DFT results

hydroxylated (-111) face of monoclinic-phase ZrO2 bearing 4.5 bridging OH groups per square nanometer, surface Zr atom (bonded to 6 O, and to N of the adsorbate; 1.5 Å below the adsorbate-free surface's top heavy atom; one of 2 alike) beside the adsorbed product of the step O-H* + Ti(NMe2)4 → O-Ti(NMe2)3* + HNMe2, coverage 0.75 per nm²; r2SCAN on r2SCAN+rVV10 geometries (remark: the product may have lower forms); ground-state Bader charge of Zr: 2.65 e; Bader charge of Zr with the core hole (hole charge included): 2.68 e; initial-state ΔBE(Zr 3d5/2) range across like atoms (max − min): 0.25 eV